- β-Si3N4(0001) (NH2: 6.0 nm⁻², NH: 6.0 nm⁻²), band of the antisymmetric C-H stretch of CH3 bonded to N (the lower in wavenumber of 2 such; 2 modes per cell) at the reacting site after the step N-H* + Mo(NtBu)2(NMe2)2 → N-Mo(NtBu)2(NMe2)* + HNMe2, 1.5 nm² supercell: rev-vdW-DF2 (remark: not checked against measurements; the product may have lower forms) IR intensity per cell from the dynamic dipole normal to the surface 12 km/mol
- alpha-cristobalite SiO2 (101) surface carrying 4.9 × 10¹⁴ single silanols/cm², band of the bend of OH bonded to Si (mixed with the Si-O stretch of OH bonded to Si; motion of the slab's own bonds; the lower in wavenumber of 2 such; one mode per cell) at the reacting site before the step O-SiMe3* + Al2Me6 → O-Al2Me5* + SiMe4 (earlier: SiMe3(NMe2) binds at O-H and loses NMe2 as HNMe2), 1.6 nm² supercell: r²SCAN+rVV10 (remark: not checked against measurements) IR intensity per cell from the dynamic dipole normal to the surface 7.4 km/mol